- FeNiPt2 [#123]: r2SCAN formation energy from the elements -0.30 eV per atom
- Ir2Te2Y5 [#64]: r²SCAN+rVV10 formation energy from the elements -1.18 eV per atom
- Y2Co3Si [R-3m], no spin: r2SCAN formation energy from the elements -0.25 eV per atom
- ordered Mg1.5Hg0.5Ag [#164]: r²SCAN+rVV10 formation energy from the elements -0.21 eV per atom
- NiSi16Zr15 [#8]: r2SCAN formation energy from the elements -0.88 eV per atom
- BiO9Ta3 [#62]: HSE06 formation energy from the elements -2.61 eV per atom
- Fe6Co [R-3m]: r2SCAN formation energy from the elements -0.07 eV per atom
- O56SbSi8V15 [#146]: r2SCAN formation energy from the elements -2.52 eV per atom